compound & space group & method & result \\
\hline
omeiite (OsAs2) & Pnnm & r2SCAN & stiffness matrix element C44 92.5 GPa; stiffness matrix element C55 165 GPa; stiffness matrix element C66 167 GPa \\
Heusler Ru2MnGe & - & r2SCAN & stiffness matrix element C11 379 GPa; stiffness matrix element C12 166 GPa; stiffness matrix element C44 143 GPa \\
monoclinic Sc8RuAg2 & C2/m & r2SCAN & stiffness matrix element C46 2.9 GPa \\
monoclinic Zr2Fe2Ni5 & C2/m & r2SCAN & stiffness matrix element C44 98.6 GPa; stiffness matrix element C55 25.6 GPa; stiffness matrix element C66 81.5 GPa; stiffness matrix element C15 -11.4 GPa; stiffness matrix element C25 19.7 GPa; stiffness matrix element C35 -0.2 GPa \\